DFT results

third transition state in the aqueous cleavage of the Hf-O bond of HfF3-OSi(OH)3 (a cluster model of a silicate of Hf) by F⁻, 3 further explicit waters, etchant at 1 mol/L, a path on which the metal first binds the new group; at this point: Hf-O breaks
functional: B3LYP-D4/C-PCM
distance between the central Hf and the leaving O: 2.838 Å
imaginary frequency magnitude: 105 cm^-1

Hf(OSiH$_3$)$_2$(OH)-OSiH$_3$ cluster (model of a silicate of Hf) at the second transition state of aqueous Hf-O cleavage by HCl, 3 further explicit waters, etchant at 1 mol/L, its parts already together, a path on which the metal first binds the new group; at this point: 2 H transfers
functional: B3LYP-D4/C-PCM
distance between the central Hf and the leaving O: 2.198 Å
imaginary frequency magnitude: 572 cm^-1

fourth transition state in the aqueous cleavage of the Hf-O bond of HfF3-OSi(OH)3 (a cluster model of a silicate of Hf) by H3PO4, 3 further explicit waters, etchant at 1 mol/L, a path on which the metal first binds the new group; at this point: Hf-O breaks
functional: B3LYP-D4/C-PCM
distance between the central Hf and the leaving O: 2.892 Å
imaginary frequency magnitude: 71 cm^-1

first transition state in the aqueous cleavage of the Hf-O bond of Hf(OH)3-OHf(OH)3 (a cluster model of HfO2) by NH2OH (by its O), 3 further explicit waters, etchant at 1 mol/L, a path on which the metal first binds the new group; at this point: Hf-O forms
functional: B3LYP-D4/C-PCM
distance between the central Hf and the leaving O: 2.146 Å
imaginary frequency magnitude: 110 cm^-1
forming Hf–O bond distance: 3.206 Å
entering group–reaction centre–leaving group angle: 75 °

transition state of the gas-phase reaction Hf(N(CH3)2)3Cp + HOSiH2OSiH2OH → Hf(OSiH2OSiH2OH)(N(CH3)2)2Cp + HN(CH3)2, singlet path; path: direct proton transfer from the second OH; second reactant: a molecular model of a pair of neighbouring silanols; surface modeled: silica
functional: ωB97X-D3(BJ)
forming Hf–O bond length: 4.05 Å
Hf–O Mayer bond order (forming bond): 0.03
forming H–N bond length: 1.66 Å
H–N Mayer bond order (forming bond): 0.11
forming H–O bond length: 3.48 Å
H–O Mayer bond order (forming bond): 0.00

gas-phase protolysis Hf(N(CH3)2)3Cp + CH3OH → Hf(N(CH3)2)3(CH3O) + CpH
functional: ωB97X-D3(BJ)
new Hf–O bond length in the first product: 1.95 Å
Mayer bond order of the new Hf-O bond in the first product: 1.00
q$_{Hirshfeld}$(Hf) in product 1: 0.73 e
d(H–C) of the new bond in the second product: 1.11 Å
MBO of the newly formed H–C bond in product 2: 0.92